First-principles data

intermetallic Pd3Ni13 in P-6m2 by DFT-r2SCAN -> atomic volume 11.5 Å^3/atom
Au8Al in C2/m by TM -> atomic volume 16.8 Å^3/atom